* bilayer of α-In2Se3-type Ga2S3 (fourfold side up) on α-In2Se3-type Ga2S3 (fourfold side down) in AbBcA BcAaB stacking, sites lettered from the bottom, anions in capitals: LDA (remark: not checked against measurements) VBM relative to the vacuum level above -5.379 eV, vacuum-aligned CBM (top-side vacuum reference) -3.784 eV
* 5-layer stack of BN in Ab Bc Cb Bc Ca stacking, sites lettered from the bottom, anions in capitals: r2SCAN+rVV10 (remark: not checked against measurements) K-point valence band edge referenced to the upper vacuum level -5.853 eV, share of the VBM partial charge density in layer 1 from the bottom 100 %, share of the VBM partial charge density in layer 2 from the bottom 0.00 %, share of the VBM partial charge density in layer 3 from the bottom 0.00 %, share of the VBM partial charge density in layer 4 from the bottom 0.00 %, share of the VBM partial charge density in layer 5 from the bottom 0.00 %